DFT results

r2SCAN run on Na2CaMgF6 (P21/c) finished: number of electrons in occupied 2p states per F atom = 5.8, F 2p-band center vs. VBM (occupied states) = -0.88 eV
r²SCAN+U run on SrAlCr2O8 (Cm) finished: number of electrons in occupied 3p states per Al atom = 0.6, centre of gravity of the occupied Al 3p states with respect to the Fermi energy = -6.71 eV, number of electrons in occupied 3d states per Cr atom = 3.9, centre of gravity of the occupied Cr 3d states with respect to the Fermi energy = -5.78 eV, number of electrons in occupied 2p states per O atom = 4.8, centre of gravity of the occupied O 2p states with respect to the Fermi energy = -4.60 eV
r²SCAN+rVV10 run on C20H14O10Zn (P-1) finished: number of electrons in occupied 2p states per O atom = 4.7, O 2p-band center vs. VBM (occupied states) = -3.76 eV
r2SCAN run on Li2Mg8Ni (C2/m) finished: number of electrons in occupied 3d states per Ni atom = 9.2, centre of gravity of the occupied Ni 3d states with respect to the Fermi energy = -1.43 eV
r2SCAN run on ScPt9Al2 (P4/mmm) finished: number of electrons in occupied 3d states per Sc atom = 1.9, centre of gravity of the occupied Sc 3d states with respect to the Fermi energy = -3.10 eV, number of electrons in occupied 5d states per Pt atom = 9.0, centre of gravity of the occupied Pt 5d states with respect to the Fermi energy = -3.56 eV, number of electrons in occupied 3p states per Al atom = 2.1, centre of gravity of the occupied Al 3p states with respect to the Fermi energy = -5.05 eV
r²SCAN+rVV10 run on BaAgP (P63/mmc) finished: number of electrons in occupied 5p states per Ba atom = 6.0, Ba 5p-band center vs. VBM (occupied states) = -13.76 eV, number of electrons in occupied 4d states per Ag atom = 9.8, Ag 4d-band center vs. VBM (occupied states) = -5.26 eV, number of electrons in occupied 3p states per P atom = 4.7, P 3p-band center vs. VBM (occupied states) = -2.45 eV
r2SCAN run on SrRhIrP2 (I-4m2) finished: number of electrons in occupied 4d states per Rh atom = 8.1, centre of gravity of the occupied Rh 4d states with respect to the Fermi energy = -3.96 eV, number of electrons in occupied 5d states per Ir atom = 7.8, centre of gravity of the occupied Ir 5d states with respect to the Fermi energy = -4.24 eV, number of electrons in occupied 3p states per P atom = 3.8, centre of gravity of the occupied P 3p states with respect to the Fermi energy = -4.97 eV
r²SCAN+rVV10 run on santite (KB5O6(OH)4·2H2O) finished: number of electrons in occupied 2p states per O atom = 4.9, O 2p-band center vs. VBM (occupied states) = -2.77 eV